DFT results

[optB88-vdW//r2SCAN+rVV10] Pt(111) (clean surface), full inhibitor layer of butanethiol (bound by BuSH → C4H9S* + ½ H2), 1.67 nm² supercell, coverage of 5.4 molecules/nm² (remark: r2SCAN+rVV10 missed its lab check on layers' densities and losses): mean ΔE_rxn per molecule = -1.53 eV, ΔE for re-adding the most weakly bound molecule to the layer = -1.38 eV
[r2SCAN+rVV10] amorphous SiO2 with 4.1 OH per nm², reaction RuCpEt(CO)2 → Ru(C5H5)Et(CO)* + CO (RuCpEt(CO)2 = dicarbonyl(cyclopentadienyl)(ethyl)ruthenium) at a full inhibitor layer of (dimethylamino)trimethylsilane (bound by SiMe3(NMe2) + H* → SiC3H9* + C2H7N; 2.8 per nm²), less one molecule per cell,, 1.45 nm² cell (remark: one patch of a glass that a learned potential made; the slab has a lower form): Ru–O distance between the reacting atoms in the transition state = 2.75 Å, Ru–C distance between the reacting atoms in the transition state = 2.64 Å
[B2GP-PLYP-D3(BJ)//ωB97X-D3(BJ)] gas-phase NO⁺ formation via e⁻ + Mo(CO)2(NO) → Mo(CO)2 + NO⁺ + 2e⁻ (remark: not checked against measurements; spin-contaminated; a ground state's spin is unsure): Eth (thermochemical, 0 K) = 11.92 eV
[GGA-PBEsol] hydroxylated α-Al2O3(0001), with 15.3 bridging OH per nm², band of the O-C stretch of CH3 bonded to O (mixed with the rock of CH3 bonded to O; the higher in wavenumber of 2 such; one mode per cell) at the reacting site after the step O-H* + Hf(OMe)4 → O-Hf(OMe)3* + MeOH, 1.4 nm² cell (remark: not checked against measurements; the product may have lower forms): infrared intensity per cell for polarization perpendicular to the surface = 78 km/mol
[PBEsol on r2SCAN geometries] WSi2 in I4/mmm, slip by 1/2[1-11] on (110), between atomic planes 2.26 Å apart, under 2% tensile biaxial strain in the plane (remark: not checked against measurements): unstable stacking fault energy γ_usf with relaxation only normal to the slip plane = 2242 mJ/m²
[PBEsol on r2SCAN+rVV10 geometries] rutile-phase TiO2, (100) film at -2% biaxial strain, space group Pnnm, the ideal rutile cell's axes (remark: this method missed its lab check): high-frequency dielectric constant along a = 7.42, bb component of the electronic dielectric tensor = 7.11, optical dielectric constant along the c axis = 8.79
[r2SCAN+rVV10] a free-standing (-111) film of 8 cation layers cut from monoclinic (P21/c) Hf0.5Zr0.5O2, Hf and Zr in alternate planes, with 4 × (O replaced by 2 F) on each face per 44 Å² cell (remark: not checked against measurements): surface stress component parallel to the 6.73 Å lattice vector (positive = tensile) = -0.91 N/m, surface stress τ transverse to the 6.73 Å unit-cell edge (τ > 0 tensile) = -1.00 N/m, absolute shear surface stress along the 6.73 Å lattice vector = 0.49 N/m
[GGA-PBEsol] wz-AlN with a cation-site La concentration of 33.3%, film orientation (0001), 0% biaxial strain, Al32La16N48 simulation cell, one quasi-random structure (remark: not checked against measurements): lattice parameter a = 3.377 Å, c-axis lattice parameter = 5.388 Å
[r2SCAN+rVV10] perovskite compound LaAlO3, stress-free, space group Imma (remark: not checked against measurements; its symmetry isn't settled): fractional contribution of oxygen to the valence band edge = 0.96, La-projected weight of the conduction band edge = 0.88, O-projected weight of the conduction band edge = 0.12
[PBEsol + Landauer transport] Ta-terminated rock-salt TaN(111)/fcc Al(111) interface, stacking from bottom to top, 13:16 coincidence cell, strain ≤ 0.4%, close-packed rows rotated by 14° from one crystal to the next (remark: the same calculation in r2SCAN missed its lab check on sharp joins of pure metals; an idealized interface; may not be converged): specific resistance (resistance × area) = 1.38 fΩ m², average electron reflection probability R from the lower TaN side = 70.3 %, average probability that an electron coming from the upper Al is reflected = 66.4 %, Landauer G/A = 0.4972 ×10¹⁵ S/m²
[r2SCAN ΔSCF on r2SCAN+rVV10 geometries] bare RuAl(110) surface, O atom (bonded to C, and to Ru of the surface; one of 3 alike) of intact adsorbed dicobalt hexacarbonyl tert-butylacetylene, coverage = 1.00/nm2 (remark: not checked against measurements; at best metastable, as a reacted form is lower): core-level O 1s binding-energy shift (relative to O bonded to C in gaseous CCTBA, after adding the adsorbate-free surface's work function) = -3.99 eV, initial-state part of the O 1s shift (relative to O bonded to C in gaseous CCTBA, after adding the adsorbate-free surface's work function) = -0.96 eV, final-state (screening) part of the O 1s shift (relative to O bonded to C in gaseous CCTBA, after adding the adsorbate-free surface's work function) = -3.03 eV
[rev-vdW-DF2] HCOOH adsorbed on Mo(110) precovered with 1.7 PhEt per nm², 1.75 nm² cell, PhEt: ethylbenzene (remark: this method missed its lab check on clean surfaces; the search may have missed a lower arrangement of the layer): Ead (negative = bound) = -1.71 eV
[RPBE-D3//r2SCAN+rVV10] atomic O adsorbate on a bare monoclinic HfO2(-111) slab, adsorbate loading of 0.76 per nm² (remark: not checked against measurements): energy of adsorption, negative when adsorption is favorable = -2.47 eV, adsorption energy using one-half the total energy of free O2 as the zero = 0.43 eV
[RPBE on r2SCAN+rVV10 geometries] polar orthorhombic HfO2(111) thin film (space group Pca2_1) with copper (111) top and bottom electrodes shorted together, 6-cation-layer monodomain film, abrupt interfaces, face-centered cubic copper strained to match, cubic fluorite as the polarization reference (remark: the same calculation in r2SCAN+rVV10 missed its lab check; the electrode is strained by up to 6.2%; an electrode reconstructed; includes any change in the interface's bonding): ΔφBn on switching P from pointing toward the electrode to pointing away from it = 0.15 eV
[ωB97X-D3(BJ)] the reactant complex of the gas-phase ligand exchange MoHCp(CO)3 + AlH3 → MoH2(CO)3 + AlH2Cp, singlet: d(Mo–C) for the bond broken by the reaction = 2.29 Å, Mayer bond order (MBO) of the Mo–C bond cleaved during the reaction = 2.18, d(Al–H) for the bond broken by the reaction = 1.60 Å, Mayer bond order (MBO) of the Al–H bond cleaved during the reaction = 0.94, molybdenum–hydrogen distance for the bond that the reaction forms = 3.54 Å, Mayer bond order (MBO) of the Mo–H bond created during the reaction = 0.00
[r²SCAN] zinc-blende Si0.5Ge0.5, point defect B_i, an ordered alloy, charge +1, C3v symmetry, atom: the defect's B, with 1 Si and 4 Ge as neighbours (remark: the structure may be metastable in r2SCAN; further local modes may be missing): on-site force constant along the stiffest axis (all other atoms fixed) = 17.4 eV/Å², middle eigenvalue of the on-site force-constant matrix with all other atoms held fixed = 5.21 eV/Å², smallest eigenvalue of the on-site force-constant matrix with all other atoms held fixed = 5.19 eV/Å²
[ωB97X-D3(BJ)] gaseous Ti(NH2NH)F3: μ_tot = 5.40 D
[ωB97M-V//ωB97X-D3(BJ)] gaseous Te(tBu), name: (tert-butyl)tellurium: Te 5p character of the excess-electron orbital in the relaxed anion = 96 %, √⟨r²⟩ of the excess-electron orbital at the anion's equilibrium structure = 1.8 Å
[HISS] wurtzite GaN in P63mc, Li on Ga's site, net spin 2 μB at charge 0 and 1 μB at charge -1 (remark: from an extrapolated curve; such barriers missed their lab check, and real ones can be far lower): electron capture barrier Eb (classical, CCD, initial charge state q = 0) = 1.26 eV, Eb,p (classical, CC diagram, q = -1 before capture) = 0.03 eV
[B2GP-PLYP-D3(BJ)//ωB97X-D3(BJ)] gas-phase dissociative electron attachment e⁻ + CuCl(PMe3) → Cu(PMe3)⁻ (as loosely held pieces) + Cl (remark: not checked against measurements): Eth (thermochemical, 0 K) = 4.76 eV
[ωB97M-V//PBE0-D3(BJ)] gas-phase reaction ZnCl(NiPr2) → ZnHCl + iPrN=CMe2 (remark: not checked against measurements): single-step enthalpy barrier at 298 K = 165.7 kJ/mol, Gibbs activation energy of the one-step reaction at 298 K and 1 bar = 170 kJ/mol, Gibbs activation energy of the one-step reaction at 500 K and 1 bar = 171 kJ/mol, Gibbs activation energy of the one-step reaction at 700 K and 1 bar = 172 kJ/mol
[DD-PBE0 on HSE06 geometries] 4H-silicon carbide, point defect Mg_Si, 4H polytype, charge -1, spin 1/2, on the quasi-cubic site of Si, about Cs symmetry, nucleus: C with 4 Si at 1.88 to 1.90 Å, 2.88 Å from the atom with the most spin, mean of 2 alike: isotropic ¹³C hyperfine coupling constant = 10.1 MHz, ¹³C anisotropic hyperfine parameter b (A∥ = a + 2b) = 7.06 MHz, net unpaired spin inside the atomic Voronoi polyhedron = 0.062 electrons
[LDA on r2SCAN+rVV10 geometries] Si impurity replacing Hf at the 180° DW on (100) in the polar o-phase (Pca2_1) of HfO2, tetragonal mode in phase across the wall, in-register polar layers, 0 charge state, defect position (0, 0, 0) in nonpolar parent cell units, one defect every 51 Å² of wall (remark: not checked against measurements; the fixed cell favours places midway through a step; the wall is held partway through a step, so it depends on the defects' spacing): E_bind (defect–wall, positive when attractive) = 0.638 eV
[transition-state theory on rev-vdW-DF2//r2SCAN+rVV10] W(110) (clean surface), HfCl4 adsorbed on a full inhibitor layer of trichloro(propyl)silane (bound by Si(nPr)Cl3 → SiC3H7* + 3 Cl*; 1.3 per nm²), less one molecule per cell,, A = 1.48 nm² per cell (remark: not checked against measurements; with estimated vibrations): Arrhenius Ea for molecular desorption at 250 °C = 2.67 eV, log10[k_des,mol (s⁻¹)] at 150 °C = -13.5, log10[k_des,mol (s⁻¹)] at 250 °C = -7.4, log10[k_des,mol (s⁻¹)] at 350 °C = -3.3
[r²SCAN] RhTaSi in Pnma, No. 62, after r2SCAN structural relaxation, unit cell with b < a < c: Sharvin conductance per unit area through the (001) plane = 0.135 ×10¹⁵ S/m², Sharvin conductance per unit area through the (100) plane = 0.133 ×10¹⁵ S/m², Sharvin conductance per unit area through the (010) plane = 0.163 ×10¹⁵ S/m², Sharvin conductance per unit area through the (110) plane = 0.153 ×10¹⁵ S/m², Sharvin conductance per unit area through the (101) plane = 0.131 ×10¹⁵ S/m², Sharvin conductance per unit area through the (011) plane = 0.158 ×10¹⁵ S/m²
[r²SCAN] aluminum arsenide (AlAs), O_As-H_i associate, charge 0, Cs symmetry, local vibrational mode: the 7th highest of 10 found about its light atoms, in a phonon gap (remark: further local modes may be missing): normalized kinetic energy distribution (KED) weight in the mode for a neighboring Al atom 1.69 Å away from the defect's H = 0.35, mode kinetic energy fraction on the defect O = 0.35, mode kinetic energy fraction on the defect H = 0.03, displacement angle θ relative to ⟨110⟩ (defect O) = 17 deg
[HSE06 (relaxed in HSE06)] substitutional F at the O site in a-InGaZnO with In:Ga:Zn = 2:2:1, O site with bonds to Ga (1.83, 1.99 Å) and In (2.14 Å) before defect formation, εF at the CBM, μ = ½E(F2) and ½E(O2) (remark: a learned potential made the glass; not checked against measurements; one site in one model): energy required to form the defect in charge state +1 = -0.92 eV, energy required to form the defect in charge state -1 = 0.66 eV
[HSE06 on r2SCAN+rVV10 geometries] undoped tetragonal ZrO2 (P42/nmc) with charge-uncompensated vacancies on 1.56% of O sites, coherent with the polar phase's (001) plane at -2% biaxial strain, in its own energetically preferred orientation, Zr32O63 simulation cell (remark: not checked against measurements): calculated band gap (counting any defect levels) = 2.2 eV
[harmonic transition-state theory on RPBE//rev-vdW-DF2] the reaction CHCHC(C)O* + O* → CCHC(C)O* + OH* on Ru(10-15): log10 of the site-normalized forward rate constant in s⁻¹ at unit coverages, 200 °C = 0.1, log10 of the site-normalized forward rate constant in s⁻¹ at unit coverages, 300 °C = 2.4, log10 of the site-normalized forward rate constant in s⁻¹ at unit coverages, 400 °C = 4.0, log10 of the site-normalized backward rate constant in s⁻¹ at unit coverages, 300 °C = 1.5
[PBE0-D3(BJ)] gas-phase reaction ReI(CO)5 → Re(CO)5 + I: Re-I bond distance to the departing ligand in the reactant complex = 2.801 Å, total Mayer-Wiberg bond order to the leaving ligand = 0.42, relaxed bond force constant k_relaxed for the bond that dissociates = 137 N/m, Bader charge of the leaving ligand in the reactant = -0.44 e, electronic bond dissociation energy without fragment relaxation = 289 kJ/mol
[PBE0-D3(BJ)//ωB97X-D3(BJ)] the gas-phase dissociation GeH2(OMe)2 → GeH2(OMe) + OCH3 (remark: not checked against measurements): BDE at 0 K = 3.65 eV
[ωB97M(2) with measured sublimation enthalpies and rev-vdW-DF2's formation energy of the solid] the reaction Ti(CH3)Cl3(g) + 5/2 [AlI3]2(g) + 13/2 H2(g) → Al3Ti(s) + AlCl3(g) + Al(CH3)I2(g) + 13 HI(g) (remark: the same calculation in ωB97M-V missed its lab check): enthalpy change of the reaction at 298 K = 13.23 eV